LiBe4P3 (Cmcm, no. 63) / DFT (r2SCAN) / net magnetic moment μ 0.00 μB per atom
YGaMoO6 (P2_1, no. 4) / DFT (r2SCAN) / volume per atom 13.4 Å³/atom